{"formula": "Sr3NpO6", "sg": "R-3", "xc": "r²SCAN", "volume [Å³ per atom]": 17.3}
{"formula": "Ca4CdS5", "sg": "R3m, rhombohedral", "xc": "derived from DFT (r²SCAN)", "band gap of the r2SCAN run from which G0W0 starts [eV]": 2.49}
{"formula": "Pd3S8", "sg": "P-1", "xc": "r²SCAN", "volume [Å³ per atom]": 18.6}
{"formula": "barium zinc oxysulfide", "sg": "Cmcm, orthorhombic", "xc": "r²SCAN", "magnetic moment [μB per atom]": 0.00}
{"formula": "C36 HfZn2", "xc": "r²SCAN", "magnetic moment [μB per atom]": 0.34}
{"formula": "huntite (CaMg3(CO3)4)", "xc": "r²SCAN+rVV10", "bulk modulus [GPa]": 114}
{"formula": "MgMn2", "sg": "P6_3/mmc, hexagonal", "case": "double counting: fixed, bands: pbesol, kelvin: 600", "xc": "PBEsol+DMFT at 600 K with a fixed double counting, paramagnetic", "paramagnet's gap by DMFT [eV]": 0.0, "paramagnet's largest lasting local moment along one axis by DMFT [μB]": 3.22, "largest instantaneous local moment along one axis by DMFT [μB]": 3.44}
{"formula": "KInF4", "sg": "Cmcm", "xc": "r²SCAN", "density [g/cm³]": 3.66, "energy above competing phases [meV/atom]": 9, "cohesive energy [eV/atom]": 4.06}